Computed values

We ran transition-state theory on ωB97M-V//r2SCAN+rVV10 on the reaction Hf(MeCp)2Me(OMe) → Hf(MeCp)2(OMe)* + Me* (Hf(MeCp)2Me(OMe) = methoxo(methyl)bis(methylcyclopentadienyl)hafnium) on hydroxylated monoclinic ZrO2(-111), with 4.5 bridging OH per nm² (1.33 nm² cell, gas at 10 Pa) (remark: r2SCAN+rVV10 missed its lab check on sticking probabilities; includes a rearrangement of the surface; the product can fall back, so it assumes a further step that takes 1 s; with estimated vibrations) and found that its log10 of the net rate per site in s⁻¹, ignoring competing reactions (150 °C) is -0.6, its log10 of the net rate per site in s⁻¹, ignoring competing reactions (250 °C) is -1.4, its log10 of the net rate per site in s⁻¹, ignoring competing reactions (350 °C) is -3.9 and its log10 of the net rate per site in s⁻¹, ignoring competing reactions (450 °C) is -5.7.